BN [F-43m], Be on B's site next to C on N's site, charge -1, spin 1/2, about C3v symmetry, nucleus: B with 4 N at 1.56 to 1.57 Å, 2.85 Å from the atom with the most spin, mean of 3 alike
functional: r2SCAN on HSE06 geometries
remark: in a test radical the isotropic part was over 25% off the all-electron value
¹¹B isotropic HFCC: -2.20 MHz
axial part b of the boron-11 hyperfine tensor (where A∥ = a + 2b): 0.83 MHz